potassium sodium iron oxide (K₃NaFe₂O₈) [P3̄m1] by r2SCAN+U → rigidity modulus 20 GPa, E 51 GPa
Sc₂Fe₃Al intermetallic [P6₃/mmc] by DFT (r2SCAN) → E_form -0.26 eV atom⁻¹